We ran transition-state theory on ωB97M(2)//PBE0-D3(BJ) with Lindemann falloff on the gas-phase reaction SiCl3CH2CHCH2 → CH2CHCH2Cl + SiCl2 (remark: the same calculation in ωB97M-V missed its lab check on main-group rates) and found that its log10 of the first-order rate constant in s⁻¹ at 300 °C under 100 Pa of N2 is -18.1.
We ran r²SCAN+rVV10 on Al_3 cluster adsorbed on W(110) (lowest form found, unreacted with the surface) (remark: this method missed its lab check) and found that its Eb = [n E_adatom/slab − E_cluster/slab − (n − 1) E_slab]/n is 0.25 eV, its energy cost of splitting off one atom as an isolated adatom is 0.39 eV, its formation energy per atom with respect to bulk metal is -0.80 eV and its average energy per atom needed to remove all atoms of the cluster from the surface to vacuum as free atoms is 4.53 eV.